Calculated properties

Calculations on interstitial Na in zinc-blende BP (F-43m) (charge +1) with r²SCAN yield a distance between Na and its 4 nearest B neighbours of 2.10 Å, a Na–B bond-stretching force constant (4 nearest B neighbours) of 8.0 eV/Å², a distance between Na and its 6 nearest P neighbours of 2.38 Å and a Na–P bond-stretching force constant (6 nearest P neighbours) of 6.7 eV/Å². Calculations on a Na interstitial in c-BN (net charge +1 e) with HSE06 yield a distance between Na and its 4 nearest B neighbours of 1.77 Å, a Na–B bond-stretching force constant (4 nearest B neighbours) of 18.2 eV/Å², a distance between Na and its 6 nearest N neighbours of 1.90 Å and a Na–N bond-stretching force constant (6 nearest N neighbours) of 15.5 eV/Å².